First-principles data

* pristine Si0.5Ge0.5(100) with buckled dimers in a p(2×2) arrangement, surface Ge atom (bonded to Si and 2 Ge, and to O of the adsorbate; 3.3 Å below the adsorbate-free surface's top heavy atom) beside reacted O2 (split into O (on Si) and O (on Ge and Si)), adsorption density 0.82 nm⁻²: r²SCAN ΔSCF on r²SCAN+rVV10 geometries (remark: one random arrangement of the alloy; a 3p hole stands in for the 3d one; other products may be lower) Ge 3d5/2 BE (vs. E_vac of the adsorbate-free surface, one-point calibration to experiment) 34.54 eV, Ge 3d5/2 binding energy shift relative to the substrate peak 0.62 eV, initial-state component of the Ge 3d5/2 binding energy shift with respect to the substrate line 0.54 eV, core-hole screening contribution to the Ge 3d5/2 BE shift relative to the substrate signal 0.08 eV
* bare Cu(111) surface, Ge atom (in GeH3; bonded to 3 H, and to 3 Cu of the surface) of the adsorbed product of the step GeH4 → GeH3* + H*, adsorption density 1.14 nm⁻²: RPBE ΔSCF on r²SCAN+rVV10 geometries (remark: its lab check passed, but had no case like this; a 3p hole stands in for the 3d one; the product may have lower forms) Ge 3d5/2 BE (vs. EF, one-point calibration to experiment) 29.42 eV
* bare Ge(100) slab with p(2×2) dimer buckling, surface Ge atom (bonded to 3 Ge, and to C of the adsorbate; 0.7 Å below the adsorbate-free surface's top heavy atom) beside intact adsorbed CO, adsorption density 0.78 nm⁻²: PBEsol ΔSCF on r²SCAN+rVV10 geometries (remark: a 3p hole stands in for the 3d one) Ge 3d5/2 BE (vs. E_vac of the adsorbate-free surface, one-point calibration to experiment) 34.29 eV, Ge 3d5/2 binding energy shift relative to the substrate peak 0.47 eV